{"formula": "AgTl5", "sg": "P4/mmm, no. 123", "xc": "HSE06", "remark": "doubtful: it includes the strain energy of another functional's geometry", "formation energy [eV/atom]": 0.06}
{"formula": "MnTe5F", "sg": "P-1, no. 2", "xc": "HSE06", "remark": "doubtful: it includes the strain energy of another functional's geometry", "formation energy [eV/atom]": -0.53}
{"formula": "BaAu2SiS3Se", "sg": "P1, no. 1", "xc": "MACE-MPA-0 (machine-learned potential)", "formation energy [eV/atom]": -0.82}
{"formula": "Ti3S", "sg": "P6322, no. 182", "xc": "r2SCAN", "formation energy [eV/atom]": -0.70}